First-principles data

crystal & space group & functional & bulk modulus K [GPa] \\
\hline
Al4V5 & I4/mmm & PET-OMat-S (machine-learned potential) & 134 \\
FeScSi & I4/mmm & r2SCAN & 116 \\
Al3TiZr2 & P63/mmc & PBEsol & 115 \\
Zr4NbN4 & I4/m & PBEsol & 240 \\
AlGa8Ni6 & R-3 & PBEsol & 143 \\
Sn4AuPt & P4/mmm & PBEsol & 91 \\
YLiS2 & R-3m & r2SCAN & 51 \\
Hf2Zr2GaSi & C2 & HSE06 & 129 \\